DFT results

Crystal & Space group & System & Theory & Mean density of states in a window of roughly ±0.2 eV centred on E$_{F}$ [states/eV per atom] \\
\hline
rock-salt TiC & Fm-3m & (001) surface, 8.6 Å film & PW91 & 0.161 \\
(1 1 1) body-centered cubic molybdenum surface & - & 10.0 Å film & DFT-LDA & 0.770 \\